With DFT-r2SCAN, we obtain for the (0001) face of Ti2Hf7Ge2N8 (#187) a specific surface energy of 1.2 J m⁻².
With r2SCAN+rVV10, we obtain for the (230) face of Be3CdTe4 (#31) a specific surface energy of 0.4 J m⁻².
With r2SCAN+U+rVV10, we obtain for the (11-1) surface of Fe2Cr4O15 (C2) a specific surface energy of 0.4 J m⁻².
With DFT-r2SCAN, we obtain for the (211) face of Ga2Ni12CoSb (#139) a specific surface energy of 2.0 J m⁻².
Calculations on the (132) face of GaLa3N (#63) with DFT-r2SCAN (remark: perhaps lowered by a distortion) yield a specific surface energy of 0.8 J m⁻².
With DFT-r2SCAN, we obtain for the (001) face of ZnLi2F4 (#91) a specific surface energy of 0.6 J m⁻².
Calculations on the (10-10) surface of Ta2MoN3 (P-62m) with DFT-r2SCAN yield a specific surface energy of 2.6 J m⁻².
With r2SCAN+rVV10, we obtain for the (11-1) face of ZrBr2 (#2) a specific surface energy of 0.3 J m⁻².